Computed values

| formula | case | functional | remark | result |
|---|---|---|---|---|
| thermal ALD of ZrSi2 on Si-terminated ZrSi2(021) (axes c < a < b) from Zr(N(CH3)2)3Cp, then SiH3N(CH3)2 | doses: 10 Pa for 2 s then 100 Pa for 10 s, with 5 s purges | a mean-field microkinetic model on RPBE//rev-vdW-DF2 (worse than guessing on published processes) | this model missed its lab check; the model has no sink for the precursor's carbon, so any that stays limits growth; no growth of ZrSi2; that may be false, as this functional puts deposition too far uphill | net GPC (Si, 100 °C) 0.00 atoms/nm²; net GPC (Zr, 100 °C) 0.00 atoms/nm²; net GPC (Si, 200 °C) 0.00 atoms/nm²; net GPC (Zr, 200 °C) 0.00 atoms/nm²; net GPC (Si, 300 °C) 0.00 atoms/nm²; net GPC (Zr, 300 °C) 0.00 atoms/nm² |
| thermally activated (plasma-free) ALD of Ti₅Si₃ on Ti₅Si₃(0001) exposing both Si and Ti, half-cycles in the order Ti(CH₃)Cl₃, SiH₂Cl₂ | doses: 10 Pa for 2 s then 100 Pa for 10 s, with 5 s purges | a mean-field microkinetic model on r2SCAN+rVV10//rev-vdW-DF2 (worse than guessing on published processes) | this model missed its lab check; growth from the precursor alone may be false; the model has no sink for the precursor's carbon, so any that stays limits growth; some by-products' volatility is assumed; saturation is unsure, as dense layers rebuild the surface; no growth of Ti5Si3, with solid TiC favoured; that may be false, as this functional puts deposition too far uphill; not yet steady | net GPC (Si, 400 °C) -0.040 atoms/nm²; net GPC (Ti, 400 °C) -0.068 atoms/nm² |
| thermal ALD cycle MoF₆ → purge → SiH₄ → purge for MoSi₂ on Si-terminated MoSi₂(112) of the tetragonal phase | doses: 10 Pa for 2 s then 100 Pa for 10 s, with 5 s purges | a mean-field microkinetic model on r2SCAN+rVV10//rev-vdW-DF2 (worse than guessing on published processes) | this model missed its lab check; some by-products' volatility is assumed; saturation is unsure, as dense layers rebuild the surface; self-limited growth, off the film's composition | net GPC (Si, 200 °C) 0.026 atoms/nm² |
| thermal ALD of TiSi2 on Si/Ti-terminated C54-TiSi2(131) (axes a < b < c) from Ti(CH3)2Cp2, then SiH2I2 | doses: 10 Pa for 2 s then 100 Pa for 10 s, with 5 s purges | a mean-field microkinetic model on optB88-vdW//rev-vdW-DF2 (worse than guessing on published processes) | this model missed its lab check; the model has no sink for the precursor's carbon, so any that stays limits growth; saturation is unsure, as dense layers rebuild the surface; no growth of TiSi2, with solid C favoured; that may be false, as this functional puts deposition too far uphill | net GPC (Si, 200 °C) 0.00 atoms/nm²; net GPC (Ti, 200 °C) 0.00 atoms/nm² |
| thermal ALD of NbSi2 on Si-terminated NbSi2(10-12) from NbBr5, then SiH4 | doses: 10 Pa for 2 s then 100 Pa for 10 s, with 5 s purges | a mean-field microkinetic model on r2SCAN+rVV10//rev-vdW-DF2 (worse than guessing on published processes) | this model missed its lab check; some by-products' volatility is assumed; saturation is unsure, as dense layers rebuild the surface; no growth of NbSi2; that may be false, as this functional puts deposition too far uphill | net GPC (Si, 100 °C) -0.0094 atoms/nm² |
| TiSi thermal ALD on TiSi(210), Si-terminated (axes b < c < a), dosing Ti(N(CH₃)₂)4, then Si₂Cl₆, then H₂ | doses: 10 Pa for 2 s then 100 Pa for 10 s then 100 Pa for 10 s, with 5 s purges | a mean-field microkinetic model on optB88-vdW//rev-vdW-DF2 (worse than guessing on published processes) | this model missed its lab check; growth from the precursor alone may be false; the model has no sink for the precursor's carbon, so any that stays limits growth; saturation is unsure, as dense layers rebuild the surface; self-limited growth; the amount may depend on the film's assumed reach; the precursor alone deposits more if its residues can form a compound; growth that counts as self-limited may still rise with the dose | net GPC (Si, 300 °C) 5.8 atoms/nm²; net GPC (Ti, 300 °C) 7.3 atoms/nm²; net GPC (Si, 400 °C) 3.8 atoms/nm²; net GPC (Ti, 400 °C) 4.7 atoms/nm² |
| thermally activated (plasma-free) ALD of WSi₂ on tetragonal WSi₂(112) with Si termination, exposures in the order W(C₆H₆)₂, SiHCl₃, H₂ | doses: 10 Pa for 2 s then 100 Pa for 10 s then 100 Pa for 10 s, with 5 s purges | a mean-field microkinetic model on r2SCAN+rVV10//rev-vdW-DF2 (worse than guessing on published processes) | this model missed its lab check; the model has no sink for the precursor's carbon, so any that stays limits growth; some by-products' volatility is assumed; no growth of WSi2; that may be false, as this functional puts deposition too far uphill; the lack of growth may be false, as a ligand can't leave in the model | net GPC (Si, 100 °C) 0.00 atoms/nm²; net GPC (W, 100 °C) 0.00 atoms/nm² |